Computed values

v2-sregTM run on Co4CuTa [F-43m, no. 216], Au substitutional on Cu (Au_{Cu}), 1 out of 4 finished: density of states within about 0.4 eV of the Fermi energy = 1.075 states/eV per atom, near-EF spin polarization = -45.27 %, net magnetic moment of the simulation cell (spin only) = 17.11 μ_B, max. atomic spin moment ms = 1.235 μ_B
DFT-r2SCAN run on B2 CoGa [Pm-3m], Ta substituting for Co, 1 in 16 (remark: doubtful: the cells may be in different spin or electronic states, so their differences needn't come from the stated change) finished: ΔV_atom/V_atom = 4.632 %
PET-MAD-S 1.6 (machine-learned potential) run on chalcopyrite CdP2Sn [I-42d, no. 122], Au substitutional on Cd (Au_{Cd}), 1 out of 8 finished: energy of substitution = 0.89 eV
DFT-r2SCAN run on ordered Sn0.75Ge0.25Se [P2/c, no. 13] finished: calculated band gap = 0.00 eV